At the ωB97X-D3(BJ) level, the gas-phase protonolysis Zr(N(CH3)2)4 + HCl → Zr(N(CH3)2)3Cl + HN(CH3)2 shows a ΔS_r(T = 298 K, P = 1 bar) of 16.3 J/(mol K) and a vibrational zero-point term in Δ_rH of 18.1 kJ/mol. According to rev-vdW-DF2, Ta_2 cluster on the bare buckled-dimer Si(100) surface in its p(2×2) cell (lowest form found, unreacted with the surface) (remark: the same calculation in r2SCAN+rVV10 missed its lab check; may include a change of the surface itself; the intact adatom is only metastable; rests on an intact structure that is metastable against reacting with the surface) has a cluster binding energy per atom vs. separated adatoms on the surface (positive = bound) of -0.20 eV and an E_detach (one atom to an isolated adatom) of -0.40 eV. At the rev-vdW-DF2 level, the reaction HCN* → CH* + N* on Al-terminated Ni2Al3(10-11) (remark: not checked against measurements) shows a reaction energy relative to isolated adsorbed species, without coadsorbate interactions of -1.93 eV. At the HSE06 + transition-state theory with r2SCAN prefactors level, V_O defect in amorphous In-Ga-Zn oxide, In/Ga/Zn = 3/2/1 (mean over sites) (remark: a learned potential made the glass; not checked against measurements; leaves out hops that are too fast for the theory, which lowers the mean) shows a log10 vacancy hopping rate [s⁻¹], lowest-E_a jump, charge +2, 100 °C of 4.0. According to r2SCAN, the complex formed by a substitutional N impurity at the As site and H at an interstitial site in zinc-blende GaAs in F-43m, No. 216 (charge 0, C3v symmetry, local vibrational mode: the highest of 4, mainly a stretch of N-H) has a H→D isotope shift of the defect's harmonic vibrational frequency of -777.0 cm^-1, a ratio of harmonic wavenumbers before and after replacing the H atom in the defect with deuterium of 1.368 and a change in harmonic vibrational frequency on ¹⁵N labelling of the ¹⁴N atom of the defect of -6.4 cm^-1. At the r2SCAN level, a Ga atom (bonded to 5 O; 3.99 Å from the defect) at interstitial H (charge +1; as a hydroxyl; nearest metals Zn at 2.4 Å, Zn at 2.4 Å, In at 2.5 Å, In at 2.6 Å and Ga at 2.7 Å) in amorphous In-Ga-Zn oxide (In:Ga:Zn = 2:1:2) (remark: not checked against measurements; a learned potential made the glass; without the cell's charged background, about 0.2 eV higher per unit of positive charge; with the core hole its sign may differ) shows an initial-state Ga 1s core-level binding energy shift relative to the Ga average in the defect-free film of 0.04 eV and an initial-state gallium 1s core-electron binding energy minus that of the same atom without the defect of 0.08 eV. According to HSE06 on r2SCAN geometries, a Ga atom (with a share of the trapped electrons; neighbours O at 1.89, 1.93 and 1.96 Å; nearest metal Ga at 2.63 Å; 1.49 Å from the defect) at an O vacancy (charge 0; the missing O was bonded to 3 Ga; nearest metals Ga at 1.5 Å, Ga at 1.5 Å, Ga at 2.4 Å, Ga at 3.0 Å and Ga at 3.0 Å) in amorphous In-Ga-O with In:Ga = 1:2 (remark: such values missed their lab check; a learned potential made the glass) has a ⁷¹Ga quadrupolar coupling constant C_Q of 11.0 MHz and an asymmetry parameter of the nuclear quadrupole interaction of 0.08. According to DD-PBE0 on HSE06 geometries, the complex formed by a substitutional Al impurity at the Hf site and a substitutional La impurity at the Zr site in ordered Hf0.5Zr0.5O2 in Pc, No. 7 (polar orthorhombic phase, Hf and Zr in alternate (001) planes, charge -1, spin 1/2, about C1 symmetry, nucleus: O with 1 Al at 1.87 Å, 1 O at 2.11 Å, 1 Zr at 2.14 Å and 1 La at 2.50 Å, with the most spin) (remark: this charge is never the stable one) has an a_iso(¹⁷O) of -54.6 MHz, an anisotropic part b of the ¹⁷O hyperfine interaction (A∥ = a_iso + 2b) of -77.7 MHz, a ¹⁷O quadrupolar coupling constant C_Q of -7.43 MHz and an integrated spin magnetization in the atom's Voronoi volume of 0.483 electrons. At the RPBE//r2SCAN+rVV10 level, the removal of one surface atom as NH3(g) on initially bare NbN(100), after adsorbing 20.6 H per nm² (0.78 nm² cell) (remark: not checked against measurements; a rebuilt layer, which a real surface needn't reach; an upper bound) shows a minimum removal energy over the sites sampled, any ligands coming from the surface of 0.47 eV. At the RPBE level, Cu (fcc) sigma-3 (111)[1-10] symmetric tilt grain boundary containing Rh (one solute atom per 0.66 nm²) (remark: only its sign in r2SCAN was checked against measurements) shows a Rice-Wang change in work of separation per solute atom, solute at its most stable site on either fracture surface (negative if embrittling) of 0.06 eV. According to HSE06 on r2SCAN geometries, an In atom (bonded to 5 O; 2.67 Å from the defect) at interstitial H (charge +1; as a hydroxyl; nearest metals Ga at 2.5 Å, In at 2.7 Å, In at 2.8 Å, Ga at 3.1 Å and In at 3.1 Å) in amorphous In-Ga-O with In:Ga = 2:1 (remark: such values missed their lab check, which had only other elements; a learned potential made the glass; includes a lasting rearrangement of the glass) has a ¹¹⁵In quadrupolar coupling constant C_Q of 269 MHz. According to ωB97X-D3(BJ), the reactant complex of the gas-phase ligand exchange GaH(CH3)2 + AlH3 → GaH2(CH3) + AlH2(CH3) (singlet) has a ΔS with respect to the free reactants at 298 K and 1 bar of -155.7 J/(mol K), a length of the additional Ga-Al bond between the two reactants of 2.59 angstrom, a bond order (Mayer) of the additional Ga···Al bonding interaction between the reactants of 0.33, a length of the additional H-Al bond between the two reactants of 1.73 angstrom, a bond order (Mayer) of the additional H···Al bonding interaction between the reactants of 0.52 and a Hirshfeld charge of the first reactant fragment of 0.06 e. At the RPBE//rev-vdW-DF2 level, the reaction Ru(acac)3(g) + Al(CH3)3(g) → RuAl(s) + Hacac(g) + 2 CH3CCC(CH3)O(g) + 3/2 HCHO(g) + 3/2 CH4(g) + 1/2 H2O(g) (Hacac: acetylacetone (enol), acac: acetylacetonate) (remark: this method missed its lab check, putting depositions too far uphill) shows an electronic contribution to the reaction energy of 2.10 eV, a Δ_rG at 200 °C, p_i = 1 bar for every gas of -1.71 eV, a Δ_rG at 300 °C, p_i = 1 bar for every gas of -2.44 eV and a Δ_rG at 400 °C, p_i = 1 bar for every gas of -3.16 eV. At the PBE0-D3(BJ) on r2SCAN+rVV10 geometries level, one NO molecule in amorphous SiO2 of low density (at one cell's bottleneck, in a ring of 9 Si and 9 O atoms, centred 2.59 Å from the nearest atom of the undisturbed glass, closest contact O to O 2.72 Å) (remark: not checked against measurements; the glass is a bond-switching model; the search can miss sites where the gas takes an electron or reacts) shows a permeation activation energy E_P (maximum along the most favorable pathway through the glass, measured from the free gas) of -0.07 eV and a percolation barrier for diffusion through the glass, measured from the deepest site of 0.18 eV. At the PBEsol with a finer k-mesh on r2SCAN+rVV10 geometries level, a polar Pca2_1 Hf0.5Zr0.5O2(001) slab between the Ti faces of two TiN(111) electrodes shorted together (8 cation planes thick, ordered alloy, rock-salt TiN strained to fit the film, abrupt single-domain model, polarization counted from cubic fluorite, with Mo in place of the metal of the electrode's first plane at its top interface, polarized toward the top interface) (remark: the same calculation in HSE06 missed its lab check) shows a conduction-band offset from the electrode Fermi level (P away from the interface) of 0.82 eV, an electron injection barrier at the electrode to which the polarization points of 1.71 eV, a Schottky barrier for holes Φ_Bp (P away from the contact) of 3.24 eV and a hole barrier height for polarization directed toward the interface of 2.35 eV. At the r2SCAN level, Zr on La's site next to interstitial H in hexagonal La2O3 in P-3m1 (charge 0, C1 but nearly Cs symmetry, local vibrational mode: the 4th highest of 5, mostly of atoms other than the defect's H) (remark: its lab check passed, but had no case like this; the structure may be metastable in r2SCAN) shows a harmonic frequency ω of 602 cm^-1.